## H abstraction from adsorbed cyclopentadiene by the Mo(321) surface to form Cp(ads) and H(ads)
r2SCAN+rVV10//rev-vdW-DF2 results
remark: the same calculation in rev-vdW-DF2 missed its lab check
Ea from the adsorbed reactant: 0.33 eV
transition-state energy referenced to the vapor-phase reactant: -2.62 eV

## CHCCHCHCCH* dissociation to CHCCHCHCC* + H* at the (10-11) surface of ruthenium
r2SCAN+rVV10//rev-vdW-DF2 results
remark: the same calculation in rev-vdW-DF2 missed its lab check
Ea from the adsorbed reactant: 0.64 eV
transition-state energy referenced to the vapor-phase reactant: -6.85 eV